Crystal & Space group & Case & Theory & Remark & Result \\
\hline
cubic Sc2O3 & Ia-3 & Zr on Sc's site next to interstitial H, in its lowest form at each charge & DD-r2SCAN & the pair may not be bound; not checked against measurements & lowest principal value of the elastic dipole (positive if it expands the crystal) (charge +2, Fermi level at the valence band top) 3.5 eV; middle principal value of the elastic dipole (positive if it expands the crystal) (charge +2, Fermi level at the valence band top) 5.9 eV; highest principal value of the elastic dipole (positive if it expands the crystal) (charge +2, Fermi level at the valence band top) 8.2 eV \\
reactant complex (RC) of the protolysis NbF$_2$I$_3$(g) + HI(g) → NbFI$_4$(g) + HF(g) & - & calculated as a singlet & ωB97X-D3(BJ) & - & Nb-F distance (bond that the reaction breaks) 1.86 Å; Nb-F Mayer bond order (bond that the reaction breaks) 1.00; H-I distance (bond that the reaction breaks) 1.62 Å; H-I Mayer bond order (bond that the reaction breaks) 0.95; Nb-I distance (bond that the reaction forms) 2.99 Å; Nb-I Mayer bond order (bond that the reaction forms) 0.47 \\
O vacancy with 2 H atoms added near the interface between amorphous Al$_2$O$_3$ and β-Ga$_2$O$_3$($\bar{2}$01) & - & 3.3 Å inside β-phase Ga$_2$O$_3$ from interface #1 & HISS & one site in one model; the passivant doesn't stay bonded at the defect; not checked against measurements & binding energy (positive if bound) relative to 2 free H atoms (Fermi level at the VBM of β-Ga2O3) 10.64 eV \\
TaN & P$\bar{6}$2m & rhenium diffusion by exchange with a vacancy, on the Ta sublattice, in a pair with one Ta vacancy & RPBE on r2SCAN geometries & not checked against measurements; activation energies built on it missed their lab check & migration barrier (along [001]) 3.83 eV; upper bound on the migration barrier (within the (001) plane) 5.21 eV; upper bound on the migration barrier (in all three dimensions) 5.68 eV; top of the highest hop in which the guest moves (above the lowest guest-vacancy pair) 3.11 eV \\
aqueous-phase rupture of the Hf–N linkage in HfF$_3$-NH$_2$, a molecular model of surface-oxidised hafnium nitride, by H$_2$O$_2$ whose O–O bond stays unbroken & - & 1 M etchant, 3 more waters treated explicitly, bond from the metal to the incoming group forms first & ωB97M-V/C-PCM//B3LYP-D4 & this method missed its lab check; includes the metal's uptake of water; the metal may hold too few waters & Gibbs energy of the product complex relative to the separated reactants (25 °C) -190.7 kJ/mol \\
adjacent Nb_W–C_Se complex in free-standing monolayer 2H-WSe$_2$ & - & - & r2SCAN+rVV10 & such values missed their lab check & transition level above valence band (-1/-2) 2.03 eV; transition level below conduction band (-1/-2) -0.33 eV; transition level relative to the vacuum level (-1/-2) -3.31 eV \\
ZrO$_2$/SiO$_2$/Si(001) & - & Si atom (bonded to 1 H at 1.48 Å, 2 O at 1.62 to 1.63 Å and 1 Si at 2.38 Å; bonded to the added H; 0.2 Å into the amorphous SiO2 from the Si/SiO2 interface at the channel's upper face) at interstitial H (charge 0; spin moment 1 μB; 1.3 Å into the amorphous SiO2 from the Si/SiO2 interface at the channel's upper face) in a stack & PBEsol ΔSCF on HSE06 geometries & atoms' shifts narrowly missed their lab check; one small model of the interface; the frozen core made Si's shifts 12% too large in test molecules & initial-state part of the Si 2p shift (relative to the same atom without the defect) -0.04 eV; final-state (screening) part of the Si 2p shift (relative to the same atom without the defect) 0.26 eV \\
IrAl & Pm$\bar{3}$m & point defect Ag$_{Al}$ & optB86b-vdW on r2SCAN geometries & not checked against measurements; may not be converged with the cell's size & solution energy (against bulk Ag and bulk Al) 2.34 eV \\
HCOOH adsorbed on Mo(321) precovered with 1.2 PhEt per nm² & - & 1.67 nm² cell, PhEt: ethylbenzene & r2SCAN+rVV10//rev-vdW-DF2 & the same calculation in rev-vdW-DF2 missed its lab check on clean surfaces; the clean surface's cell may differ in width & change in adsorption energy from the clean surface (positive if weaker) -0.08 eV \\
elementary step CHC* → CH* + C* on an Mo/Si-terminated tetragonal MoSi$_2$(110) slab & - & - & RPBE//rev-vdW-DF2 & not checked against measurements & reaction energy (each species adsorbed separately) -0.81 eV \\
hydroxylated wurtzite ZnO(0001), with 5.6 bridging OH per nm² & - & surface Zn atom (bonded to 3 O, and to C of the adsorbate; 1.0 Å below the adsorbate-free surface's top heavy atom) beside reacted AlEt3 (split into C4H10Al (on O) and C2H5 (on Zn)), coverage 0.92 per nm² & HSE06 ΔSCF on r2SCAN+rVV10 geometries & its lab check passed, but had no case like this; the slab has an unscreened polarization field; the slab's own field lowers the top's lines by roughly 0.2 eV against the substrate's; other products may be lower & core-level Zn 2p3/2 binding-energy shift (relative to the substrate's own line) -0.36 eV \\
Ta$_2$C & P$\bar{3}$m1 & point defect Cl$_{i}$, a further low-energy position, kick-out configuration with Cl in place of C and host C off its regular sites, Cl neighboring 6 Ta and lying 0.01 Å off the closest ideal C site & RPBE on rescaled r2SCAN geometries & not checked against measurements; the lowest interstitial has a host atom off its site, which may take a high barrier to reach & relative energy (above r2SCAN's most stable site, which has Cl next to 6 Ta, host C displaced off the lattice sites; without zero-point energy) -0.03 eV \\
α-cristobalite SiO$_2$(101) surface with 4.9 single silanol groups per nm² & - & band of the O-H stretch of hydrogen-bonded OH bonded to Si (one mode per cell) at the reacting site before the step Hf-O-H* + Ti(OMe)4 → Hf-O-Ti(OMe)3* + MeOH (earlier: HfCl4 binds at O-H and loses Cl as HCl, then H2O replaces the grafted group's Cl with OH, releasing HCl (three times)), cell covering 1.6 square nanometres & r2SCAN+rVV10 & such values missed their lab check in r2SCAN+rVV10 & harmonic wavenumber 3357 cm-1; harmonic wavenumber with D in place of H 2453 cm-1 \\
interstitial metal atom, Bi, in a-SiN:H with hydrogen concentration of 20 at.% & - & q = +2, E$_F$ = E$_g$/2 above the VBM, average of the lowest-energy sites of all cells & DD-PBE0 on r2SCAN geometries & not checked against measurements; the glass is a bond-switching model; the guest binds to a flaw of the glass in some cells & solution energy (against a free Bi atom) 1.29 eV \\
elementary step B2* → 2 B* on CoSi(100) with mixed Co/Si termination & - & - & optB88-vdW//rev-vdW-DF2 & the same calculation in rev-vdW-DF2 missed its lab check; the surface itself rearranges; the saddle has no imaginary mode on a rigid slab; the top lies below the separated reactants or products & activation barrier from the adsorbed reactant 1.51 eV \\
reaction Ti(CH3CH(CH2)O)(CH3CH(CH3)O)3* → Ti(CH3CH(CH3)O)3* + CH3CH(CH2)O* on Si/Ti-terminated C54-TiSi2(131) (axes a < b < c) & - & - & r2SCAN+rVV10//rev-vdW-DF2 & this method puts whole depositions too far uphill & reaction energy (each species adsorbed separately) -1.41 eV \\
the reaction CH2CHCHN(CH2)CH2* → CH2NCH2* + CH2CHCH* on Si-terminated NiSi2(111) precovered with 7.8 O per nm² & - & 1.15 nm² cell & optB88-vdW//rev-vdW-DF2 & the same calculation in rev-vdW-DF2 missed its lab check on clean surfaces' barriers; the layer has a lower arrangement that the search missed; the surface itself rearranges; counts from the reactant's rearranged layer; the search may have missed a lower arrangement of the layer; may include a further rebuilding of the surface & energy of the transition state less that on the clean surface, both relative to the gas 0.43 eV \\
Σ59 (553)[1-10] symmetric tilt grain boundary in rock-salt TiN & - & - & r2SCAN & - & shortest N-N distance 2.49 Å; shortest N-Ti distance 1.94 Å; shortest Ti-Ti distance 2.71 Å \\
In-Ga-O in the amorphous phase (In:Ga at. ratio 2:1) & - & In atom (bonded to 5 O; 2.32 Å from the defect) at an O vacancy with one H 4.3 Å away (charge -1; as H on metal; the missing O was bonded to 2 In and 1 Ga; the metals nearest to the vacant site are In at 1.8 Å, In at 2.0 Å, In at 2.2 Å, In at 2.3 Å and In at 3.8 Å) & LAK on r2SCAN geometries & such values missed their lab check, which had only other elements; a learned potential made the glass; it may ionize in a larger cell; metals trap two of the electrons, and in HSE06 such forms are almost never as stable as charge +1 & quadrupole coupling C_Q of ¹¹⁵In 193 MHz \\
bixbyite In$_2$O$_3$ & - & H$_{i}$–C$_{O}$ center, charge 0, spin 1/2, about C1 symmetry, nucleus: O with 4 In at 2.18 to 2.25 Å and 1 H at 2.19 Å, 2.83 Å from the atom with the most spin & HSE06 & this charge is never the stable one & principal ¹⁷O hyperfine value (smallest in size) -8.70 MHz; principal ¹⁷O hyperfine value (middle in size) -8.73 MHz; principal ¹⁷O hyperfine value (largest in size) -26.3 MHz; core-polarization part of the isotropic ¹⁷O hyperfine coupling 4.59 MHz \\
hydroxylated MgO(111) at a bridging-OH coverage of 13.1 per nm² & - & band of the C-H stretch of CH3 bonded to N (mixed with the antisymmetric C-H stretch of CH3 bonded to N; the 2nd highest in wavenumber of 3 such; 5 modes per cell) at the reacting site after the step O-H* + Hf(NMe2)4 → O-Hf(NMe2)3* + HNMe2, cell covering 0.9 square nanometres & r2SCAN+rVV10 & such values missed their lab check in r2SCAN+rVV10; the product may have lower forms & harmonic wavenumber of the band's lowest mode 2924 cm-1; harmonic wavenumber of the band's highest mode 2941 cm-1 \\
Pd$_2$Si & P$\bar{6}$2m & point defect Be$_{Si}$, most stable of the symmetry-inequivalent sites & PBEsol on r2SCAN geometries & not checked against measurements & solution energy (against bulk Be and bulk Si) 0.95 eV \\
gaseous WF2(NH2) & - & name: amidodifluorotungsten & binary-encounter-Bethe (BEB) theory on G0W0 levels//ωB97X-D3(BJ) & not checked against measurements; a ground state's spin is unsure & peak total electron-impact ionization cross section 10.8 Å²; electron energy at the peak of the ionization cross section 82 eV \\
a 4-atom Sb cluster on Ru(0001), with a full layer of H in fcc hollows & - & lowest form found, unreacted with the surface & PBEsol & the same calculation in r2SCAN+rVV10 missed its lab check; includes the adatoms' reaction with the surface's H & binding energy per atom against isolated adatoms (positive if bound) -0.09 eV; energy to detach one atom as an isolated adatom -0.24 eV \\
w-AlN & - & point defect Na$_{Al}$, total spin moment of 2 μB in the 0 charge state and 1 μB in the -1 charge state, with a metastable structure in the -1 charge state & DD-r2SCAN & - & mass-weighted displacement ΔQ between the charge states (0/-1) 1.24 amu^½ Å; largest displacement of an atom between the charge states (0/-1) 0.12 Å \\
In-Ga-O in the amorphous phase (In:Ga at. ratio 3:1) & - & O atom (neighbours In at 2.06 Å (which has 5 O), In at 2.09 Å (6 O), In at 2.11 Å (5 O)), no defects, quench #6, broadening = 1 eV, energy calibrated to expt. ZnO peak & LAK with a full core hole on r2SCAN geometries & not checked against measurements; a learned potential made the glass & peak cross-section of the O K-edge absorption (1st of 2 peaks) 1.11 Mb; peak cross-section of the O K-edge absorption (2nd of 2 peaks) 0.77 Mb \\
(0001) face of hexagonal La$_2$O$_3$, initially bare, after each of 5.8 O per nm² is replaced by 2 Br & - & simulation cell with a 1.20 nm² cross-section parallel to the surface & r2SCAN+rVV10 & a rebuilt layer, which a real surface needn't reach & mean Bader charge before the modification (surface La bonded to 1 Br of the added atoms) 2.08 e; mean Bader charge after the modification (surface La bonded to 1 Br of the added atoms) 2.15 e; mean length of the intact back bonds to O before the modification (surface La bonded to 1 Br of the added atoms) 2.490 Å; mean length of the intact back bonds to O after the modification (surface La bonded to 1 Br of the added atoms) 2.496 Å \\
c-BAs & - & point defect Co$_{i}$, q = +1, S = 2/2, without phonon–carrier scattering, n$_{def}$ = 1×10²⁰ cm⁻³ & HSE06 (partly with r2SCAN force constants) + T-matrix and Boltzmann transport & the same calculation in r2SCAN missed its lab check on dopants that give free carriers; leaves out scattering by the defect's spin or reorientation; from a small supercell, whose images affect the defect strongly & reduction of the lattice thermal conductivity at 300 K 90 %; added thermal resistivity at 300 K 5.7 m K/kW \\
ScAl$_7$N$_8$ & Cm & point defect Ta$_{i}$, ordered alloy & HSE06 & a lower state may be missing; spin-orbit coupling matters here, and is left out; less sure for a partly filled d or f shell; the host's gap may be too narrow; this method missed its lab check & transition level below conduction band (+2/+1) 2.14 eV \\
amorphous indium gallium zinc oxide with an atomic ratio of In:Ga:Zn = 2:1:1 & - & In atom (bonded to 5 O; 3.07 Å from the defect) at an O vacancy holding one H (charge -1; as H on metal; the missing O was bonded to 1 In, 1 Ga and 1 Zn; nearest metals Ga at 1.5 Å, In at 1.8 Å, Zn at 2.1 Å, In at 3.6 Å and In at 3.6 Å) & r2SCAN & not checked against measurements; a learned potential made the glass; it may ionize in a larger cell; metals trap two of the electrons, and in HSE06 such forms are almost never as stable as charge +1; without the cell's charged background, about 0.2 eV higher per unit of positive charge; with the core hole its sign may differ & initial-state In 1s binding-energy shift (relative to its element's mean in the defect-free film) -0.37 eV; initial-state In 1s binding-energy shift (relative to the same atom without the defect) 0.00 eV \\
clean Al(111) surface & - & band of the antisymmetric Al-N stretch of N bonded to two Al and two C (mixed with the skeletal bend at N bonded to two Al and two C; one mode per cell) at the reacting site after the step SiMe3* → SiMe2* + Me* (earlier: SiMe3(NMe2) dissociates at its bond to NMe2), cell covering 1.1 square nanometres & r2SCAN+rVV10 & the product may have lower forms & mean length of the stretching bonds 2.001 Å; Cartesian force constant between the bond's two atoms (along the bond) 5.4 eV/Å²; share of the named motion in the band 55 % \\
In-Zn-O in the amorphous phase (In:Zn at. ratio 5:1) & - & O atom (of a hydroxyl; neighbours In at 2.26 Å (which has 6 O), In at 2.32 Å (5 O), In at 2.41 Å (6 O); H at 0.990 Å; 0.99 Å from the defect) at interstitial H (charge +1; as a hydroxyl; nearest metals In at 2.6 Å, In at 2.7 Å, In at 2.9 Å, In at 3.0 Å and In at 3.2 Å), broadening of 1 eV, energy axis shifted so the ZnO peak matches experiment & r2SCAN with half a core hole & such values missed their lab check; a learned potential made the glass & onset of the O K-edge absorption (where the cross-section reaches 0.25 Mb) 532.75 eV; centroid of the O K-edge absorption (over 528 to 548 eV) 539.58 eV; peak energy of the O K-edge absorption (1st of 2 peaks) 534.8 eV; peak energy of the O K-edge absorption (2nd of 2 peaks) 539.6 eV \\